Calculated properties

interstitial O near the interface of amorphous Al2O3 on amorphous SiO2, 0.3 Å into the amorphous SiO2 from interface 2, bonded to 1 Al + 1 O + 1 Si at charge 0, bonded to 3 Al at charge -2; HSE06 (remark: one site in one model; its depth differs with its charge; this method missed its lab check); transition level above valence band of amorphous Al2O3 (0/-2) 1.91 eV; transition level below conduction band of amorphous Al2O3 (0/-2) 3.53 eV; transition level above valence band of amorphous SiO2 (0/-2) 2.39 eV; transition level below conduction band of amorphous SiO2 (0/-2) 5.08 eV